First-principles data

r2SCAN predicts that La₅Pt₃Cu₂Al₁₅ (I4mm, No. 107) has an interband ε2 (3 eV) of 14 and an interband ε2 (5 eV) of 9.2. r2SCAN predicts that LaIr₂GaSi (I4mm, No. 107) has an electrons per atom (filled shells, La 5d) of 2.1, a band centre from the Fermi level (filled shells, La 5d) of -2.99 eV, an electrons per atom (filled shells, La 4f) of 0.2, a band centre from the Fermi level (filled shells, La 4f) of -2.23 eV, an electrons per atom (filled shells, Ir 5d) of 8.0 and a band centre from the Fermi level (filled shells, Ir 5d) of -3.18 eV. r2SCAN gives La₂Pd₅Sb₃ (Cmc2₁, No. 36) a resistivity times mean free path along worst axis of 78.2 ×10⁻¹⁶ Ω m². r²SCAN+rVV10 predicts that Sr₂Rh₃PtBi₄ (P4̄m2, No. 115) has a reflectance (450 nm) of 34 %, a reflectance (550 nm) of 46 %, a reflectance (633 nm) of 49 % and a reflectance (650 nm) of 49 %. r²SCAN shifted to the HSE06 gap predicts that lithium antimony hexafluoride (R3̄, No. 148) has an onset of direct absorption at 1 per μm of 8.06 eV, a computed onset above band gap of 0.29 eV, an onset of direct absorption at 10 per μm of 8.29 eV, a direct absorption at 589 nm of 0.00 per μm and an efficiency of an ideal solar cell 0.5 μm thick by direct absorption of 0.0 %. r2SCAN gives Co₃Pt (I4/mmm, No. 139) a states at the Fermi level per eV per atom of its element (Co 3d) of 0.91 and a states at the Fermi level per eV per atom of its element (Pt 5d) of 0.35. r²SCAN+U predicts that La₄NiCo₃O₁₂ (P1̄, No. 2) has an elastic constant (C24) of 0.4 GPa, an elastic constant (C25) of -4.0 GPa, an elastic constant (C26) of -3.9 GPa, an elastic constant (C34) of -3.9 GPa, an elastic constant (C35) of 2.6 GPa and an elastic constant (C36) of -1.6 GPa. r2SCAN predicts that Sc₄IrAl₃ (Pmmm, No. 47) has a states at the Fermi level per eV per atom of its element (Sc 3d) of 0.33, a states at the Fermi level per eV per atom of its element (Ir 5d) of 0.33 and a states at the Fermi level per eV per atom of its element (Al 3p) of 0.12.